Calculated properties

compound  system  method  remark  NQCC C_Q for ¹⁷O [MHz]
amorphous InGaZnO4 (cooled at 270 K/ps)  O atom (bonded to 1 In, 1 Ga and 1 Zn; 2.77 Å from the defect) at an O vacancy holding one H (charge -1; as H on metal; the missing O was bonded to 2 In, 1 Ga and 1 Zn; nearest metals Zn at 1.8 Å, In at 1.8 Å, Ga at 1.9 Å, In at 2.7 Å and Ga at 3.3 Å)  HSE06 on r2SCAN geometries  such values missed their lab check; a learned potential made the glass; it may ionize in a larger cell; metals trap two of the electrons, and in HSE06 such forms are almost never as stable as charge +1; includes a lasting rearrangement of the glass  5.65